Computed values

compound  case  functional  nearest-neighbour Na–Te distance, charge state +1 [angstrom]
2H-molybdenum ditelluride  interstitial Na atom  r2SCAN+rVV10  2.83